DFT results

- NaNbO$_3$ (space group Pm$\bar{3}$m, no. 221), at 4 gigapascals: DFT-HSE06 lattice constant a 3.908 Å, density 4.559 g/cm³, mean distance to the nearest neighbour 2.116 Å, shortest distance from Na to its first shell of neighbours 2.764 Å, longest distance from Na to its first shell of neighbours 2.764 Å, change in volume -1.837 % [experiment: NaNbO3 (cubic, Pm-3m) at ambient pressure: a = 3.91 Å (powder, HR-TEM); NaNbO3 (orthorhombic, Pbcm) at ambient pressure: density 4.55 g/cm³]
- Mg3Pt3Zn2 (space group Immm), +1.5% biaxial strain in the (001) plane: DFT-r2SCAN lattice constant a 3.688 Å, lattice constant b 4.120 Å, lattice constant c 16.18 Å, density 10.66 g/cm³, mean distance to the nearest neighbour 2.688 Å, shortest distance from Mg to its first shell of neighbours 2.726 Å
- KLiMnO$_2$ (space group C2/m, no. 12), non-spin-polarized: DFT-PBEsol lattice constant a 10.85 Å, lattice constant b 3.299 Å, lattice constant c 7.939 Å, density 3.510 g/cm³, mean distance to the nearest neighbour 2.014 Å
- SrSnO$_3$ (space group Imma, no. 74), -2% biaxial strain parallel to (100): DFT-HSE06 lattice constant a 5.798 Å, lattice constant b 7.890 Å, lattice constant c 5.641 Å, density 6.546 g/cm³, mean distance to the nearest neighbour 2.116 Å, shortest distance from O to its first shell of neighbours 2.017 Å [experiment: unstrained SrSnO3 (orthorhombic, Pnma): density 6.56 g/cm³ (powder, X-ray density)]